N2O adsorbed on fluorinated monoclinic ZrO2(-111), with 18.0 F per nm², coverage 0.75 per nm², intact; r2SCAN+rVV10 (remark: the surface is metastable, as it has a lower form); shortest adsorbate–surface O–Zr distance 2.71 Å; largest change in nitrogen-oxygen bond length on adsorption 0.012 Å; largest Δr(N–N) upon adsorption -0.007 Å